Computed values

Pd₅AgSn₃ [P6₃/mcm], neutral missing tin atom (v(Sn)), 36-atom cell, chemical potentials of the pure elements by DFT (PBEsol) -> defect formation enthalpy ΔHf 1.75 eV